Simulation summary

According to LDA, mercury substituting for gallium in GaAl (R-3m) (1 in 25) (remark: doubtful) has a density of states within about 0.4 eV of the Fermi energy of 0.365 states/eV per atom.